Calculated properties

| Crystal | Case | Theory | Zn 4s weight in the excess-electron MO of the relaxed anion [%] | Cl 3p weight in the excess-electron MO of the relaxed anion [%] | O 2p weight in the excess-electron MO of the relaxed anion [%] | Excess-electron orbital weight outside the occupied free-atom shells (relaxed anion) [%] | rms radius of the added electron's orbital at the anion equilibrium geometry [Å] |
|---|---|---|---|---|---|---|---|
| gaseous ZnCl(OPh) | name: chloro(phenoxo)zinc | ωB97M-V//ωB97X-D3(BJ) | 59 | 12 | 4 | 19 | 2.0 |